Simulation summary

At the LAK on r2SCAN geometries level, an In atom (bonded to 6 O; to 5 O without the defect; 2.91 Å from the defect) at interstitial H (charge -1; as a hydroxyl; nearest metals Zn at 2.1 Å, Ga at 2.3 Å, Ga at 2.5 Å, In at 2.9 Å and In at 3.2 Å) in amorphous InGaZnO4 (cooled at 270 K/ps) (remark: such values missed their lab check, which had only other elements; a learned potential made the glass; metals trap two of the electrons, and in HSE06 such forms are almost never as stable as charge +1; includes a lasting rearrangement of the glass) shows a ¹¹⁵In quadrupolar coupling constant C_Q of 147 MHz.